## Ca2AsH (100) in P4/nmm, 4.4 Å thick
hybrid DFT (HSE06) results
calculated energy gap: 2.63 eV

## Pd5Ag in P4/mmm
MS1 results
calculated energy gap: 0.00 eV

## ordered HfTa0.5Nb1.5WSi2 in Pm
DFT (r2SCAN) results
calculated energy gap: 0.00 eV

## AlB2NSb2 in Cm
DFT (r2SCAN) results
calculated energy gap: 0.00 eV

## Ta8Mo (101) in I4/mmm, 12.3 Å thick
hybrid DFT (HSE06) results
calculated energy gap: 0.00 eV

## CsCuSe (100) in Cmcm, 8.2 Å thick
DFT (r2SCAN) results
calculated energy gap: 0.47 eV

## SrCa5O6 in C2/m
SOGGA results
calculated energy gap: 3.40 eV

## BaCu2P4 in Fddd
DFT (PBEsol) results
remark: doubtful: the gap is so narrow that the bands may be crossed or inverted
calculated energy gap: 0.06 eV

## LaYAgZn (110) in P4mm, 7.7 Å thick
hybrid DFT (HSE06) results
calculated energy gap: 0.00 eV

## TiRuCoGe (110) in F-43m, 8.4 Å thick
hybrid DFT (HSE06) results
calculated energy gap: 0.00 eV

## LaCuCoP2 in I-4m2
HSEsol results
calculated energy gap: 0.00 eV

## BaRhCu2 (11-20) in R-3m, 4.3 Å thick
hybrid DFT (HSE06) results
calculated energy gap: 0.00 eV

## MgAgF4 (001) in P2_1/c, 8.1 Å thick
HSE12 results
calculated energy gap: 0.00 eV

## K2HSBr (010) in P2_1/m, 14.4 Å thick
PBEsol+D3(BJ) results
calculated energy gap: 3.00 eV

## V2O5 in C2/m, sheet, 2 layers
r2SCAN+D3(BJ) results
calculated energy gap: 2.28 eV
experiment: bulk V2O5 (Pmmn): band gap 2.23 eV

## half-Heusler TaCoSn in F-43m, (110) surface, 8.3 Å film
DFT (PBEsol) results
calculated energy gap: 0.00 eV

## ordered MoS0.5Te1.5 in Pmn2_1, two-dimensional structure, layer count 2
hybrid DFT (HSE06) results
calculated energy gap: 1.06 eV

## ThPbI2Br4 in Cc
hybrid DFT (HSE06) results
calculated energy gap: 3.63 eV

## ordered Cs0.2Rb0.8Br (001) in Immm, 12.2 Å thick
DFT (r2SCAN) results
calculated energy gap: 4.42 eV

## Ga2TeS in P63mc, sheet, 4 layers
HSE06+D3(BJ) results
calculated energy gap: 0.29 eV

## BiSbS3 in C2/m
GW (G0W0@HSE06) results
calculated energy gap: 1.19 eV

## TiMoWO9 in P4mm
hybrid DFT (HSE06) results
calculated energy gap: 0.00 eV

## Ba4Cu3 in C2/m
HISS results
calculated energy gap: 0.00 eV

## Ba4SiCl4 (010) in C2/m, 9.3 Å thick
hybrid DFT (HSE06) results
calculated energy gap: 0.81 eV